| Crystal | Symmetry | Theory | Theoretical smallest direct gap [eV] |
|---|---|---|---|
| ordered Ca₂AsCl₀.₂Br₀.₈ | R3̄m, No. 166 | PBE | 1.479 |